formula & space group & system & functional & remark & result \\
\hline
SrS$_3$ (strontium trisulfide) & #113 & - & r2SCAN + SOC & - & undoped conductivity over relaxation time (900 K) 0.00014 ×10¹⁸ per Ω m s \\
KPrS$_2$O$_8$ & #2 & at 300 K & DFT (r2SCAN) & - & cubic forces at classical thermal displacements percent of harmonic 13; four phonon percent of heat carrying phonons scattering 17; tunnelling percent of conductivity 28 \\
ZnCaSbF & #129 & - & HSE06 + SOC & - & undoped Seebeck coefficient (600 K) -192 μV/K; undoped Seebeck coefficient (900 K) -98 μV/K \\
CaSnS$_2$ (calcium tin sulfide) & #11 & free holes & HSE06 + SOC & - & highest power factor over relaxation time (with a coefficient of at least 100 microvolt per K, 300 K) 4.8 ×10¹⁰ W/(m K² s); highest power factor over relaxation time (with a coefficient of at least 100 microvolt per K, 600 K) 9.1 ×10¹⁰ W/(m K² s); highest power factor over relaxation time (with a coefficient of at least 100 microvolt per K, 900 K) 14 ×10¹⁰ W/(m K² s) \\
Zn$_2$Na$_2$Si$_2$O$_7$ & #40 & - & DFT (r2SCAN) & - & mean phonon frequency (Na) 182 cm-1; mean phonon frequency (Zn) 188 cm-1; mean phonon frequency (Si) 589 cm-1; mean phonon frequency (O) 493 cm-1 \\
cubic titanium disulphide & #227 & free holes & r2SCAN + SOC & The undoped crystal's own electrons and holes change the coefficient by 10 μV/K or more up to 10¹⁹ per cm³ at 300 K, up to 10²⁰ at 600 K and up to 10²⁰ at 900 K, and the second set's often at heavier doping and lower temperature too. Those values, of which some even have their sign reversed, hang on the gap, and on giving electrons and holes the same relaxation time. r2SCAN usually makes a gap too narrow. HSE06 gives these bands a gap of 0.23 eV & highest power factor over relaxation time (with a coefficient of at least 100 microvolt per K, 300 K) 4.7 ×10¹⁰ W/(m K² s) \\
Mg2ZnBN3 & P63/mmc & - & DFT (r2SCAN) & - & energy above hull 12 meV/atom; cohesive energy 4.50 eV/atom; density 3.27 g/cm³ \\
Ba(BrO3)2 & C2/c & - & DFT (r2SCAN) & - & rms displacement along one axis at 0 K (Ba) 0.040 Å; rms displacement along one axis at 0 K (Br) 0.044 Å; rms displacement along one axis at 0 K (O) 0.071 Å \\